First-principles data

r²SCAN+rVV10 predicts that RuCpEt(CO)2 adsorbed on TiN(111), with a full layer of O in the places of the next N (coverage 1.08 per nm², intact) (remark: an idealized termination) has a minimum nonbonded O(ads)···Ti(surf) distance of 3.56 Å and a largest change in Ru–C bond distance upon adsorption of 0.012 Å. r²SCAN+rVV10 predicts that adsorption of O$_{3}$ on fluorinated anatase TiO$_{2}$(101) bearing 5.2 terminal and 5.2 bridging F per nm² (molecularly adsorbed at 0.86 per nm²) has a minimum nonbonded O(ads)···Ti(surf) distance of 3.79 Å and a largest O-O bond length change upon adsorption of 0.003 Å.